Computed values

With rVV10, we obtain for RhPoAt (C2/m) (remark: without LO-TO splitting) a top optical phonon of 176 cm⁻¹. With GGA-PBEsol, we obtain for Ti8Nb (I4/mmm) (remark: without LO-TO splitting) a top optical phonon of 233 cm⁻¹. Calculations on Pd₇MgSb₂As₂ (C2/m) with PET-MAD-S 1.6 (machine-learned potential) (remark: without LO-TO splitting) yield a top optical phonon of 273 cm⁻¹. Calculations on PtSnGe (F4̄3m) with optB88-vdW (remark: without LO-TO splitting) yield a top optical phonon of 142 cm⁻¹.